Computed values

We ran HSE06 on a chromium substitutional on gallium in gallium arsenide (charge 0, spin 3/2, about C3v symmetry, nucleus: As with 3 Ga at 2.44 to 2.47 Å and 1 Cr at 2.46 Å, 2.46 Å from the atom with the most spin, mean of 3 alike) (remark: the isotropic part lacks core polarization; in a test radical the isotropic part was over 25% off the all-electron value) and found that its isotropic ⁷⁵As hyperfine coupling a is -51.9 MHz and its axial ⁷⁵As hyperfine coupling b (A∥ = a + 2b) is -17.2 MHz.